1. a free-standing (0001) film of 2 cation layers cut from wurtzite (P63mc) ZnO, 2×2 cell, with 2 × (F⁻ added on the positive face and H⁺ added on the negative face) per 36 Å² cell: r2SCAN+rVV10 (remark: not checked against measurements; sensitive to the arrangement of H; the k-mesh can miss a band edge) electron affinity (EA) based on the bulk conduction band edge, on the face with positive polarisation charge 5.64 eV, bulk-based EA of the negatively polarized surface 4.00 eV
2. wurtzite GaN with Zn on 16.7% of the cation sites and Ti on 16.7% of the cation sites, (0001) film at +2% biaxial strain, one quasi-random Ga32Zn8Ti8N48 cell: LDA (remark: not checked against measurements) ε⊥^S (static, E ⊥ c) 12.36, static relative permittivity εr along c at constant strain 14.59
3. an O vacancy near the interface of HfO2/SiO2 on Si(001), 2.2 Å into the amorphous SiO2 from interface 1, the upper (001) face of Si against SiO2, at a site bonded to 2 Si: HSE06 (remark: one site in one model) net magnetic moment (spin only) in charge state +2 0.00 Bohr magnetons, shortest Si-Si distance across the vacancy in charge state +2 4.00 angstrom
4. amorphous HfO₂ surface with an OH density of 6.7 nm⁻², reaction Hf(NEtMe)4 → HfC12H32N4(H)* (in which the surface's O-H bond parts, with what it took from the surface in brackets; Hf(NEtMe)4 = tetrakis(ethylmethylamido)hafnium) at a full inhibitor layer of trimethoxy(propyl)silane (bound by Si(nPr)(OMe)3 + H* → SiC5H13O2* + CH4O; 2.5 per nm²), less one molecule per cell,, 1.19 nm² surface unit cell: r2SCAN+rVV10 (remark: not checked against measurements; one patch of a glass that a learned potential made) ΔETS (vs. separated reactants) -0.63 eV, shift of the transition-state energy by the inhibitor, inhibited less uninhibited surface, each at its best site 0.98 eV, reaction energy before product desorption, relative to the separated reactants -0.85 eV
5. BH₃ on the (111) surface of nickel: optB88-vdW//rev-vdW-DF2 (remark: the same calculation in rev-vdW-DF2 missed its lab check on binding energies) harmonic Gibbs free energy of adsorption at 10 Pa and 200 °C -0.93 eV, harmonic Gibbs free energy of adsorption at 10 Pa and 300 °C -0.68 eV, harmonic Gibbs free energy of adsorption at 10 Pa and 400 °C -0.44 eV
6. amorphous Si3N4 with 4.3 NH2 and 4.3 NH per nm², reaction Mo(PhEt)2 → Mo(PhEt)* + PhEt (Mo(PhEt)2 = bis(ethylbenzene)molybdenum) at a full inhibitor layer of butanal (bound by butanal → C4H8O*; 0.9 per nm²), 1.16 nm² cell, gas at 10 Pa: transition-state theory on HSE06-D3(BJ)//r2SCAN+rVV10 (remark: not checked against measurements; crowded by its periodic images; from a constrained structure, not a true saddle; its edge-sharing tetrahedra may be unusually reactive; one patch of a glass that a learned potential made; the separated products may be too high; the slab has a lower form; with estimated vibrations) log10(net TOF / s⁻¹) at 150 °C, without competing reactions -12.0, log10(net TOF / s⁻¹) at 250 °C, without competing reactions -9.0, log10(net TOF / s⁻¹) at 350 °C, without competing reactions -7.6
7. Σ3 (112)[11̄0] symmetric tilt grain boundary of CsCl-structured NiAl with substitutional Cu on Ni sites, 4.98 at/nm² of solute: PBEsol + Landauer transport (remark: the same calculation in r2SCAN missed its lab check on pure metals' clean boundaries; may not be converged) RA_doped − RA_clean 0.028 fΩ m², specific resistance 0.309 fΩ m², average probability of electron reflection 24.5 %, area-normalised Landauer conductance, G/A 0.7929 ×10¹⁵ S/m²
8. amorphous InGaZnO₄ surface with an OH density of 6.9 nm⁻², inhibitor layer of (dimethylamino)trimethylsilane (bound by SiMe3(NMe2) + H* → SiC3H9* + C2H7N), 1.16 nm² surface unit cell: HSE06-D3(BJ)//r2SCAN+rVV10 (remark: r2SCAN+rVV10 missed its lab check on layers' densities and losses; one patch of a glass that a learned potential made; the slab has a lower form) saturation coverage θ_sat (filled until no sites remain or further molecules gain over 0.5 eV less than the first) 2.6 molecules per nm²
9. gaseous HfBr3: PBE0-D3(BJ) Hf-Br internuclear separation (center-ligand) 2.452 angstrom, intrinsic atomic orbital partial charge on the central hafnium 0.89 e, net Bader charge on the Hf center 1.82 e
10. gaseous InBr3(C2H4)⁺, doublet, cation of: tribromo(ethylene)indium: ωB97X-D3(BJ) highest Hirshfeld-partitioned spin population at a single Br center 0.50, Hirshfeld spin population on the ethylene ligand 0.00
11. alpha-quartz O₂Si (space group No. 154), B–Sn complex (B_Si–Sn_Si), charge 0, spin 1/2, about C1 symmetry, nucleus: B with 4 O at 1.40 to 1.50 Å, part of the defect, 1.5 Å from the atom with the most spin: r2SCAN on HSE06 geometries (remark: in a test radical the isotropic part was over 25% off the all-electron value) a_iso(¹¹B) -19.8 MHz, b(¹¹B) (A∥ = a + 2b) -2.38 MHz
12. second transition state in the aqueous cleavage of the Si-O bond of Si(OH)2F-OSiH3 (a cluster model of SiO2) by HF with H3PO4, 3 further explicit waters, etchant at 1 mol/L, its parts already together, associative path; at this point: H transfer: ωB97M-V/SMD//B3LYP-D4 Wiberg bond index of the Si–O bond to the leaving group 0.44, charge of the central Si in Knizia's intrinsic atomic orbital scheme 1.97 e, leaving-oxygen IAO charge -0.90 e
13. one strontium atom on an unsupported, defect-free monolayer of 1H-MoSe₂, adsorption geometry, 81-atom sheet under periodic boundary conditions: r2SCAN+rVV10 (remark: the spin state depends on the k-mesh) E_HOMO − E_vac (atom side) -3.55 eV, energy of the lowest unoccupied state referenced to the atom-side vacuum level -3.47 eV
14. amorphous In-Zn-O with In:Zn = 1:3, O atom (neighbours In at 2.04 Å (which has 4 O), Zn at 2.13 Å (5 O), Zn at 2.14 Å (5 O), Zn at 2.15 Å (4 O); 2.78 Å from the defect) at an O vacancy holding one H (charge +1; as H on metal; the missing O was bonded to 1 In and 3 Zn; nearest metals In at 1.9 Å, Zn at 2.0 Å, Zn at 2.0 Å, Zn at 2.3 Å and Zn at 3.4 Å): r2SCAN (remark: such values missed their lab check; a learned potential made the glass; includes a lasting rearrangement of the glass) electric quadrupole coupling constant C_Q of the O-17 nucleus 3.07 MHz, quadrupole asymmetry parameter η 0.74
15. non-crystalline In–Ga–Zn oxide with [In]:[Ga]:[Zn] = 3:1:2, O atom (neighbours Ga at 1.94 Å (which has 6 O), Zn at 1.99 Å (5 O), In at 2.05 Å (3 O), Zn at 2.33 Å (5 O); 3.69 Å from the defect) at an O vacancy (charge +1; the missing O was bonded to 1 In, 2 Ga and 1 Zn; nearest metals In at 1.8 Å, Ga at 2.1 Å, Zn at 2.1 Å, Ga at 2.2 Å and In at 3.8 Å): HSE06 on r2SCAN geometries (remark: a learned potential made the glass; it may ionize in a larger cell; this form is never the stable one in HSE06) s-orbital spin population in the atom's PAW sphere 0.004 electrons, p component of the local spin magnetization in the PAW sphere 0.036 electrons
16. Ta2N (space group P-31m), Cu on Ta's site, rich limits set by the pure elements or spontaneous vacancies, ignoring other compounds: optB86b-vdW on r2SCAN geometries (remark: not checked against measurements) dissolution energy of Cu from bulk Cu (Ta-rich) 2.49 eV, dissolution energy of Cu from bulk Cu (N-rich) 0.94 eV
17. 4H-SiC (space group P63mc), Ba on Si's site, on the 2a site with 4 C neighbours at a mean 1.88 Å, with the pure elements as reservoirs: HSE06 (remark: not checked against measurements) defect formation energy of the -2 charge state for EF at the valence band edge 12.76 eV
18. the reaction CoCl2* + SiCl3* → CoCl* + SiCl4* on Co/Si-terminated CoSi(100): r2SCAN+rVV10//rev-vdW-DF2 (remark: the same calculation in rev-vdW-DF2 missed its lab check; the energy of spin polarization is rev-vdW-DF2's; the slab's lower magnetic state isn't used; the top lies below the separated reactants or products) activation energy relative to the separately adsorbed reactants 1.37 eV
19. bare GaN(10-10), Cl atom (bonded to Ga of the surface) of reacted SiH2Cl2 (split into ClH2Si (on Ga and N) and Cl (on Ga)), coverage 1.01 per nm²: r2SCAN+rVV10 (remark: other products may be lower) adsorbate–surface Cl–Ga bond length 2.20 angstrom, z coordinate relative to the highest non-hydrogen atom of the slab without adsorbate 2.1 angstrom
20. gas-phase reaction WF6(NH3) → WF6 + NH3: CCSD(T)//PBE0-D3(BJ) bond dissociation energy at 298 K (as an enthalpy) 38.0 kJ mol⁻¹
21. aqueous half-reaction [RuF6]²⁻ + e⁻ ⇌ [RuF6]³⁻: LC-ωPBE-D3(BJ)/SMD//B3LYP-D4 with no outer waters and a literature proton hydration energy (remark: the same calculation in ωB97M-V/SMD missed its lab check; the method's mean absolute error on like measurements is 0.44 V) standard electrode potential vs SHE -0.43 V
22. EI fragmentation SnH₃(CF₃) + e⁻ → [CF₃]⁺ + SnH₃ + 2e⁻ (gas phase): ωB97M-V//ωB97X-D3(BJ) (remark: not checked against measurements) 0 K thermochemical threshold energy 11.81 eV
23. missing oxygen atom near the interface of o-Hf₀.₅Zr₀.₅O₂(100) on a-SiO₂, interface 1, 0.7 Å deep in orthorhombic Hf₀.₅Zr₀.₅O₂, 1 bonds to Hf and 1 to Zr: r2SCAN (remark: one site in one model; shallow levels aren't counted) equilibrium defect charge state for EF at the orthorhombic Hf₀.₅Zr₀.₅O₂ VBM 2 e, stable charge q for EF at the CBM of orthorhombic Hf₀.₅Zr₀.₅O₂ 0.00 e
24. I in place of one Co atom in the top plane of the Co/Si-terminated CoSi2(110) surface, I relaxes off the site: RPBE on rescaled rev-vdW-DF2 geometries (remark: the same calculation in rev-vdW-DF2 missed its lab check on pure metals) substitutional defect formation energy E_f (I source: gaseous HI − ½ H₂, Co sink: ferromagnetic solid Co) 0.43 eV, energy change on moving the impurity to this site from an equivalent site 3.8 Å below the surface -4.87 eV
25. c-Si, Al–Al complex (Al_Si–Al_Si), charge -1, spin 1/2, about D3d symmetry, nucleus: Si with 4 Si at 2.35 to 2.36 Å, 5.86 Å from the atom with the most spin, mean of 6 alike: r2SCAN on HSE06 geometries Voronoi spin population of the atom 0.012 electrons
26. gaseous GeH2Cl2, name: dichlorogermane: ωB97X-D3(BJ) zero-point vibrational energy (ZPVE) 0.520 eV, min. harmonic vib. freq. 152 1/cm, highest ν_harm 2244 1/cm
27. clean Ru(0001), tricarbonyl(trimethylenemethane)ruthenium adsorbed on a full inhibitor layer of benzaldehyde (bound by benzaldehyde → C7H5O* + ½ H2; 2.5 per nm²), less one molecule per cell,, in-plane cell area 1.57 nm², pressure of the gas 10 Pa: transition-state theory on rev-vdW-DF2//r2SCAN+rVV10 (remark: not checked against measurements; it binds more strongly between the inhibitors; with estimated vibrations) log10 θeq of the intact molecule at 250 °C, neglecting reactions -8.2
28. pair of neutral Tc and Sb atoms in vacuum, spin-polarized (unrestricted), lowest state found: scalar-relativistic r2SCAN net unpaired electron count at an internuclear distance of 0.8 Å 0.00, net unpaired electron count at an internuclear distance of 0.9 Å 0.00, net unpaired electron count at an internuclear distance of 1 Å 2, net unpaired electron count at an internuclear distance of 1.1 Å 2, net unpaired electron count at an internuclear distance of 1.2 Å 2, net unpaired electron count at an internuclear distance of 1.3 Å 0.00
29. the reactant complex of the gas-phase ligand exchange RhCl3 + Al(C2H5)3 → Rh(C2H5)Cl2 + Al(C2H5)2Cl, singlet: ωB97X-D3(BJ) distance between the Rh and Cl atoms whose bond is broken in the reaction 2.24 angstrom, rhodium-chlorine bond order from Mayer analysis for the bond that the reaction breaks 1.01, distance between the Al and C atoms whose bond is broken in the reaction 2.00 angstrom, aluminum-carbon bond order from Mayer analysis for the bond that the reaction breaks 0.65, Rh-C bond distance (bond that forms during the reaction) 2.30 angstrom, Mayer bond order for the rhodium–carbon bond established in the course of the reaction 0.48
30. tetragonal polymorph of Hf₀.₅Zr₀.₅O₂ (P42/nmc) with titanium replacing 6.25% of the host cations, in-plane cell vectors of the polar phase's (001) plane scaled by +1% biaxial strain, own orientation of lowest energy, one special quasi-random Hf₁₅Zr₁₅Ti₂O₆₄ cell: r2SCAN+rVV10 (remark: the tetragonal cell is distorted, and is tetragonal only on average) effective coordination number of Ti 4.5, mean bond length at Ti sites 1.896 angstrom, effective coordination number of Hf 6.1, mean bond length at Hf sites 2.113 angstrom, effective coordination number of Zr 6.4, mean bond length at Zr sites 2.140 angstrom
31. tetragonal (P42/nmc) ZrO2 with Ca on 6.25% of the cation sites and compensating vacancies on 3.12% of the O sites, clamped to the polar phase's (111) plane at -2% biaxial strain, in its own lowest orientation, one quasi-random Zr30Ca2O62 cell: r2SCAN (remark: not checked against measurements; the tetragonal cell is distorted, and is tetragonal only on average) mean optical dielectric constant 4.93
32. non-crystalline In–Ga–Zn oxide with [In]:[Ga]:[Zn] = 1:2:1, O atom (bonded to 1 In and 2 Ga; 3.25 Å from the defect) (the higher in coupling of 2 such) at an O vacancy (charge +2; the missing O was bonded to 2 In and 1 Ga; nearest metals Ga at 2.0 Å, In at 2.0 Å, In at 2.9 Å, In at 3.4 Å and Ga at 3.5 Å): LAK on r2SCAN geometries (remark: such values missed their lab check; a learned potential made the glass; includes a lasting rearrangement of the glass) electric quadrupole coupling constant C_Q of the O-17 nucleus 5.90 MHz